First-principles data

1. MoH2(cyclo[CCHCHCHCH])Cp adsorbed on Si-terminated Mo3Si(110): rev-vdW-DF2 shortest bond from adsorbate Mo to surface Si 2.64 Å, shortest bond from adsorbate Mo to surface Mo 2.71 Å, shortest bond from adsorbate C to surface Si 1.93 Å, shortest bond from adsorbate C to surface Mo 2.55 Å, shortest bond from adsorbate H to surface Mo 1.89 Å, longest Mo-C bond length within the adsorbate 2.37 Å
2. α-aluminium oxide in #167, Zr diffusing interstitially, path: the lowest for long-range travel along one line, charge +2: PBEsol (remark: a rival form or path lies close; not checked against measurements) migration volume (positive if pressure raises the barrier) 1.7 Å³, slope of the migration barrier with tensile biaxial strain in the (001) plane -55 meV/%, slope of the migration barrier with tensile strain under uniaxial stress along [100] (minimum over orientations) -66 meV/%, slope of the migration barrier with tensile strain under uniaxial stress along [100] (maximum over orientations) 9 meV/%
3. monoclinic P21/c HfO2 co-doped with La (6.25%) and Ta (6.25%) on the cation sublattice, zero external stress, random alloy modelled by one Hf28La2Ta2O64 SQS: r²SCAN (remark: not checked against measurements) energy relative to the polar Pca21 phase -41.0 meV per formula unit
4. anti-aligned bilayer ZrSe2 under interlayer sliding (initial stacking AbC AcB, final stacking AbC BaC), +2% in-plane biaxial strain, sites labeled bottom to top, uppercase for anions and lowercase for cations: optB86b-vdW (remark: not checked against measurements; sensitive to the choice of valence shells) energy of a shear domain wall (Frenkel-Kontorova model) 0.607 eV/nm, energy of a tensile domain wall (Frenkel-Kontorova model) 0.932 eV/nm, width of a tensile domain wall (Frenkel-Kontorova model) 6.57 nm
5. gas-phase reaction SiCl3(OSiMe3) → SiCl3 + OSiMe3: a collision-limit estimate on CCSD(T)//PBE0-D3(BJ) (remark: not checked against measurements) log10 of an upper bound on the high-pressure rate constant in s⁻¹ (200 °C) -44.4, log10 of an upper bound on the high-pressure rate constant in s⁻¹ (300 °C) -33.2, log10 of an upper bound on the high-pressure rate constant in s⁻¹ (400 °C) -25.3
6. 5-cation-layer unsupported (011) slab of polar Pmn2_1 HfO2, indexed on a 3.4 × 5.1 × 3.8 Å cell, with 2 H2O taken up on each face per 43 Å² cell, faces named by its polarization as cut: one-shot HSE06 on r²SCAN+rVV10 orbitals and geometries (remark: the same calculation in r2SCAN+rVV10 missed its lab check; the film left that phase as it relaxed, and what it became depends on the search; rough, as the bare film leaves this phase) energy change from the bare film (per H2O taken up, negative if favorable) -1.238 eV
7. unsupported 8-cation-layer ZrO2 (001) slab cleaved from the monoclinic P21/c phase, 27 Å² surface cell, 2 × (one O swapped for 2 F) on each of the top and bottom faces: r²SCAN+rVV10 (remark: not checked against measurements; the k-mesh can miss a band edge) ionisation energy (mean of both faces) 9.40 eV, electron affinity (mean of both faces) 5.16 eV, calculated band gap (counting any surface states) 4.2 eV
8. gaseous Hf(OSiH2OSiH2OSiH2OSiH2I)I3: ωB97X-D3(BJ) dipole moment 6.10 D
9. rutile TiO2 with 2 Al for Ti and 1 O vacancy in 16 formula units, one quasi-random cell, stress-free, space group Cm: HSE06 on r²SCAN+rVV10 geometries (remark: not checked against measurements) calculated band gap 3.5 eV
10. the reaction Co(Me-amd)2* → Co(CH3NC(CH3)NCH2)(Me-amd)* + H* on Co(0001), Me-amd: N,N'-dimethylacetamidinate: harmonic transition-state theory on rev-vdW-DF2 (remark: this method missed its lab check on barriers) log10 of the forward rate constant in s⁻¹ (200 °C) 7.4, log10 of the forward rate constant in s⁻¹ (300 °C) 8.3, log10 of the forward rate constant in s⁻¹ (400 °C) 9.0, log10 of the backward rate constant in s⁻¹ (300 °C, per site at unit coverages) 7.0, log10 of the reaction probability per collision from the gas (300 °C) 0.0
11. wurtzite GaN alloyed with Sc at 50% of the cation sites, (0001) film with εxx = εyy = 0% in the film plane, one Ga24Sc24N48 SQS supercell, all dipoles reversed together via the layered hexagonal structure: HSE06 on r²SCAN+rVV10 geometries (remark: not checked against measurements) switching barrier 183.2 meV per formula unit
12. BF* + H* → HF* + B* on Mo(111): harmonic transition-state theory on r²SCAN+rVV10//rev-vdW-DF2 (remark: the same calculation in rev-vdW-DF2 missed its lab check on barriers; only an estimate, as no saddle converged) log10 of the forward rate constant in s⁻¹ (200 °C, per site at unit coverages) -5.6, log10 of the forward rate constant in s⁻¹ (300 °C, per site at unit coverages) -2.4, log10 of the forward rate constant in s⁻¹ (400 °C, per site at unit coverages) -0.2, log10 of the backward rate constant in s⁻¹ (300 °C, per site at unit coverages) 10.0
13. dimerized (100) face of Si0.5Ge0.5 (2×1 reconstruction, every dimer atom singly Cl-terminated), reaction Cl* + GeH4 → H* + GeH3Cl, in-plane cell area 1.22 nm²: HSE06-D3(BJ)//r²SCAN+rVV10 (remark: not checked against measurements; one random arrangement of the alloy) reaction energy (from the separated reactants to the adsorbed products) -0.05 eV, reaction energy (from the separated reactants to the separated products) 0.07 eV, desorption energy of the gaseous product 0.12 eV
14. formation of S⁺ and SeS by cleavage of the rearranged molecular ion SeS2⁺ in the gas phase: ωB97M-V//ωB97X-D3(BJ) (remark: not checked against measurements) dissociation energy at 0 K 4.21 eV
15. monoclinic P21/c ZrO2 co-doped with Lu (6.25%) and Nb (6.25%) on the cation sublattice, zero external stress, random alloy modelled by one Zr28Lu2Nb2O64 SQS: LDA mean static permittivity (at fixed strain) 20.1, lowest principal static permittivity (at fixed strain) 16.2, middle principal static permittivity (at fixed strain) 21.1, highest principal static permittivity (at fixed strain) 23.0
16. gas-phase reaction Hf(CH3O)(MeCp)2(CH3) + Si(OH)(NH2)3 → Hf(OSi(NH2)3)(CH3O)(MeCp)2 + CH4, second reactant: a molecular model of a silanol on nitride; surface modeled: silicon nitride: r²SCAN-D4//ωB97X-D3(BJ) (remark: not checked against measurements) activation enthalpy at 298 K (from separated reactants, singlet path) 14.7 kJ/mol